Computed values

crystal, symmetry, case, functional, result, lab value
TlInBr₄Cl₂, C2/m, -, r²SCAN+rVV10, volume 30.1 Å³ per atom, -
Pt₂PbSn, P-6m2, -, PBEsol, energy of formation -0.38 eV per atom, -
Cs₃TlV₂O₆F₂, P-3m1, -, "G0W0@r²SCAN, before the exciton", "calculated band gap by G0W0, before the exciton 6.17 eV", -
NaAlPo₂, I4/mcm, -, r²SCAN+rVV10, net moment 0.00 μB per atom, -
Be₃Te₂I₂, P-4m2, -, HSE06, calculated band gap 3.13 eV, -
Cs₂KRhF₆, Fm-3m, -, r²SCAN+rVV10, volume 18.1 Å³ per atom, -
cubic antiperovskite K₃OI, -, -, r²SCAN+rVV10, net moment 0.00 μB per atom, -
KNbB₂O₆, Cc, -, HSE06, calculated least direct gap 4.98 eV, -
Tl3TaSe4, I-43m, -, r2SCAN, electronic permittivity by r2SCAN 7.25, -
Se dopant in Al₄₄Ga₄N₄₈, -, -, HSE (32% exact exchange) with Kumagai-Oba charge correction, (+/−) depth 0.441 eV; optical ionisation energy 1.52 eV, -
TaSbAs, P4/nmm, -, r2SCAN, energy of formation -0.14 eV per atom, -
L10 PdZn, -, (110) slab, r2SCAN, surface energy 1.50 J/m², -
K₂Cd₂O₃, P2₁/c, (10-2) slab, r²SCAN+rVV10, surface energy 0.59 J/m², -
LiTh₂Te₃, R3m, -, r²SCAN+rVV10, energy of formation -1.25 eV per atom, -
RbNdTe₄, P4/nbm, face: (0 0 1), r²SCAN+rVV10, mean surface energy of the equilibrium shape 0.46 J/m²; share of the equilibrium shape on its main form of face 27 %; flatness of the equilibrium shape 1.33; elongation of the equilibrium shape 1; sphericity of the equilibrium shape 0.95; formation energy of a 5 nm particle -1.015 eV per atom, -
CrVO4-type aluminium phosphate, -, compare: structure, PBEsol, band gap in PBEsol 5.09 eV, AlPO4 (phase not stated): optical gap = 8.1 eV
"Si with 18% Ge, doped with 10^20 cm⁻³ Ga, grown at 800 °C", -, -, VASP (PBEsol with hybrid band edges), log10 of the holes per cm³ 20.00; log10 of the solubility per cm³ 19.54; supersaturation 0.207 eV, -
SmNi₄Si, Cmmm, (001) slab, RPBE, adsorption energy of C by RPBE 2.01 eV; adsorption energy of O by RPBE -1.00 eV; adsorption energy of C less that of O by RPBE 3.02 eV, -
Li₃YI₆ (lithium yttrium iodide), P31m, -, r²SCAN+rVV10, net moment 0.00 μB per atom, -
10^18.6 cm⁻³ Be-doped BAs from growth at 900 °C and anion share 0.4, -, -, "HSE (25% exact exchange, 33% in cubic BN) defect energies in mass action", log10 of the holes per cm³ 18.51; supersaturation -0.208 eV, -
"WS2, doped with 10^18 cm⁻³ Ta, grown at 1100 °C with anion share 0.1", -, -, VASP (PBEsol with hybrid band edges), log10 of the holes per cm³ 16.84; acceptor level 0.203 eV; log10 of the solubility per cm³ 20.57; supersaturation -1.41 eV, -
HgAsO₃, P-31m, (0001) slab, r²SCAN+rVV10, semilocal ionisation energy 6.44 eV; semilocal electron affinity 4.56 eV, -
EuPb₂Sb₂, P-3m1, -, r²SCAN+rVV10, energy above competing phases 24 meV/atom; states at Fermi level 0.12 per eV per atom, -
ThAsSe, P4/nmm, -, r²SCAN+rVV10, volume 24.1 Å³ per atom, -